With revPBE, we obtain for a neutral vacant N site (site 1 of 2) in AlAuC2N4 in C2/m, No. 12 (24-atom supercell) (remark: doubtful) a net magnetic moment of the simulation cell (spin only) of 0.118 μ_B and a largest on-site spin moment of 0.007 μ_B. Calculations on MoZrSi in Fmmm, No. 69 with PBE yield a formation energy from the elements of -0.52 eV atom⁻¹. With PBEsol, we obtain for a N substitutional on O (site 1 of 4) in Nb2SrLi2O7 in Cmcm, No. 63 (site fraction 1/14) a lattice constant a of 18.00 angstrom, a b of 5.601 angstrom, a unit cell dimension c of 5.586 angstrom, an average nearest-neighbor distance at the 3-coordinate dopant site of 2.116 angstrom and a per-atom volume change ΔV/V0 of 0.812 %. With PBE, we obtain for a (0001) film of Ga2O3 (about 9 Å thick, with Y for the outermost Ga) an electron affinity (EA) of 1.15 eV. Calculations on an O substitutional on N in In2NAs in R3m, No. 160 ((0001) biaxial strain ε∥ = -2% (ordered-cell indexing), 1 of 7 sublattice sites) with PBE yield a ΔE_sub of -2.37 eV. With PBE, we obtain for alpha-SnS (010) in Pnma, No. 62 (4.0 Å slab) an E_surf of 0.23 J/m². With PET-MAD-S 1.6+D3(BJ) (machine-learned potential), we obtain for a Si substitutional on Al in ordered Sc0.5Al0.5N in R-3m, No. 166 (site fraction 1/7) a ΔE_sub of 1.61 eV. Calculations on a neutral vacant N site in wurtzite GaN in P63mc, No. 186 (36-atom supercell) with PBE yield a calculated maximum gap around the Fermi energy of 2.242 eV and a calculated HOMO-LUMO gap of 0.000 eV. Measurements on undoped GaN (P63mc) find a band gap of 3.4 eV (bulk). Calculations on Pt2Cu3La in P6/mmm, No. 191 with PBEsol yield a volume of 16.4 Å³ per atom. With PBEsol, we obtain for Hf2CN (10-10) in P-3m1, No. 164 (11.0 Å slab) an E_surf of 2.77 J/m². With PBEsol, we obtain for the (11-20) surface of MgZnO2 in P3m1 (9.8 Å film) an electron affinity (EA) of 3.67 eV. Calculations on Al2NiRu (110) in P4/mmm, No. 123 (6.3 Å slab) with PBEsol yield a work function φ of 4.86 eV.